tetragonal RhCuAl3 in I4mm was studied in PET-OMat-S (machine-learned potential), where its volume equals 14.1 Å³/atom. SrB6 in Pm-3m was studied in AM05, where its volume equals 10.4 Å³/atom. cubic Cs2SiH6 in Fm-3m (-1% strain applied along the [001] axis) was studied in HSE, where its volume equals 17.2 Å³/atom. Within HSE06+D3, monoclinic Sb7PS12 in Pm is found to have a volume of 24.2 Å³/atom.